DFT results

Calculations on the loss of one Cl atom from adsorbed RhCl(PF3)2 to the Rh(211) surface, leaving Rh(PF3)2* and Cl*, at a silicon precoverage of 4.5 atoms per nm² (periodic surface cell of 1.78 square nanometres) with optB88-vdW//rev-vdW-DF2 (remark: the same calculation in rev-vdW-DF2 missed its lab check on clean surfaces' barriers; the barrier may be far too high, as the path may not begin at the reactant's lowest pose; the barrier may be far too high, as the top wasn't joined to the reactant; no saddle, as the path falls straight to the products) yield an energy of the proposed path's top relative to the gas-phase reactant of -3.91 eV.
Calculations on the elementary step Si3H8* → SiH3SiHSiH3* + H* on the Si termination of NbSi2(10-12) at 6.5 nm⁻² Br precoverage (periodic surface cell of 1.53 square nanometres) with r2SCAN+rVV10//rev-vdW-DF2 (remark: the same calculation in rev-vdW-DF2 missed its lab check on clean surfaces' barriers; the surface itself rearranges; the layer rearranges into a higher form than its reference, and a lower one may exist; the barrier may be far too high, as the top wasn't joined to the reactant; getting through the layer probably has a higher barrier; no saddle, as the path falls straight to the products) yield an energy of the proposed path's top relative to the gas-phase reactant of 0.71 eV.
Calculations on the reaction AlCl3* → AlCl2* + Cl* on Al-terminated Al3Ta(110) precovered with 17.9 Ta per nm² (1.4 nm² cell) with rev-vdW-DF2 (remark: this method missed its lab check on clean surfaces' barriers; no saddle, as the path falls straight to the products; a reactant or product has no intact minimum; further bonds break past the saddle) yield an energy of the proposed path's top relative to the gas-phase reactant of -4.49 eV.
With RPBE//rev-vdW-DF2, we obtain for the reaction Ru(chd)(CO)3* → Ru(cyclo[CH2CHCHCHCHCH])(CO)3* + H* on Ru(10-15) precovered with 1.2 chd per nm² (1.69 nm² cell, chd: 1,3-cyclohexadiene) (remark: no saddle, as the path falls straight to the products) an energy of the proposed path's top relative to the gas-phase reactant of -0.39 eV.